4-atom Nb cluster on hydroxylated α-Al2O3(0001), with 15.3 bridging OH per nm², lowest-lying isomer found, unreacted with the support; DFT-PBEsol (remark: the same calculation in r2SCAN+rVV10 missed its lab check; may include a change of the surface itself; rests on an intact structure that is metastable against reacting with the surface); energy to detach one atom as an isolated adatom 4.50 eV